{"formula": "bare Al(111)", "case": "surface Al atom (bonded to 6 Al, and to Cl of the adsorbate; 0.3 Å above the adsorbate-free surface's top heavy atom) beside the adsorbed product of the step SiH2Cl* → SiH2* + Cl* (earlier: SiH2Cl2 dissociates at its bond to Cl), coverage 0.91 per nm²", "xc": "r2SCAN+rVV10", "remark": "the product may have lower forms", "length of the shortest aluminum–aluminum bond [Å]": 2.77, "d_max(Al–Al) [Å]": 2.92, "r(Al_surf–Cl_ads) [Å]": 2.19}